Simulation summary

According to TASK, a vacant oxygen site near the boundary between amorphous SiO₂ and the (-201) face of β-phase Ga₂O₃ (1.0 Å into the β-Ga2O3 from interface 1, at a site bonded to 3 Ga + 1 Si) (remark: one site in one model; shallow levels aren't counted) has a stable charge with the Fermi level at the VBM of β-Ga2O3 of 2 e and a stable charge with the Fermi level at the CBM of β-Ga2O3 of 0.00 e.